Within GGA-PBEsol, cadmium telluride in No. 194 is found to have a density of states at the Fermi level of 0.252 states/eV per atom and a mean Fermi velocity of 4.357 10⁵ m/s.
NaCl-type scandium bismuthide was studied in GGA-PBE, where its density of states at the Fermi level equals 0.191 states/eV per atom and its mean Fermi velocity equals 6.132 10⁵ m/s.
Within LDA, ZrNbCN in No. 123 (pressure: 8 GPa) is found to have a density of states at the Fermi level of 0.342 states/eV per atom and a mean Fermi velocity of 8.039 10⁵ m/s.
Rb2NbPAs in Immm was studied in GGA-PBE, where its density of states at the Fermi level equals 1.809 states/eV per atom.
Pt2GeSi in Pmn21 (-1% biaxial strain in the (010) plane) was studied in r2SCAN+SOC, where its density of states at the Fermi level equals 0.228 states/eV per atom.
Within LDA (VWN), Ge2Ga2Te5 in No. 164 (pressure: 2 GPa) is found to have a density of states at the Fermi level of 0.392 states/eV per atom.
Within GGA-PBE, TaWGeSi3 in No. 99 is found to have a density of states at the Fermi level of 0.221 states/eV per atom.
Within r²SCAN, NiAs-type SnPt in No. 194 is found to have a density of states at the Fermi level of 0.345 states/eV per atom and a mean Fermi velocity of 10.44 10⁵ m/s.
Ni6CoMn in No. 123 ((001) in-plane biaxial strain of +0.8%) was studied in optB88-vdW, where its density of states at the Fermi level equals 1.247 states/eV per atom, its spin polarisation near the Fermi level equals -61.03 % and its largest spin moment on one atom equals 3.255 μB.
Within LDA, calcium ruthenium trioxide in No. 63 (remark: doubtful) is found to have a density of states at the Fermi level of 0.543 states/eV per atom.
VTiPb2S6 in No. 25 ((001) biaxial strain, ε∥ = +1.6%, ε⊥ = 0) was studied in LDA, where its density of states at the Fermi level equals 0.322 states/eV per atom, its spin polarisation near the Fermi level equals 74.35 %, its largest spin moment on one atom equals 0.719 μB, its energy relative to the unstrained cell equals 5.096 meV/atom and its mean in-plane stress, positive in tension equals 2.360 GPa.
hexagonal silver oxide (+2% axial strain along [11-20] at fixed cross-section) was studied in GGA-PBE, where its density of states at the Fermi level equals 0.705 states/eV per atom, its mean Fermi velocity equals 3.399 10⁵ m/s, its energy relative to the unstrained cell equals 1.774 meV/atom and its uniaxial stress, positive in tension equals 2.126 GPa.
Within r²SCAN, Zn2AlPtEu in No. 44 is found to have a density of states at the Fermi level of 0.631 states/eV per atom, a spin polarisation near the Fermi level of 24.79 % and a largest spin moment on one atom of 6.731 μB.
Within LDA, GaBiSe2Te in No. 160 is found to have a density of states at the Fermi level of 0.113 states/eV per atom.
MoTaGe2Si2 in No. 8 was studied in GGA-PBEsol, where its density of states at the Fermi level equals 0.272 states/eV per atom.
HfTiC2 in Pmmn was studied in PBEsol+D3(BJ), where its density of states at the Fermi level equals 0.142 states/eV per atom.